Simulation summary

When Ag substituting for Al at the Σ3 (112)[1-10] symmetric tilt grain boundary in CsCl-type RuAl (2.29 solute atoms per nm²) is calculated with r²SCAN + Landauer transport (remark: this method missed its lab check on pure metals' clean boundaries; a lower, rearranged form isn't counted; may not be converged), the specific resistance added to the clean boundary's is 0.209 fΩ m², the specific resistance is 0.864 fΩ m², the mean electron reflection probability is 54.2 % and the Landauer conductance per area is 0.6266 ×10¹⁵ S/m².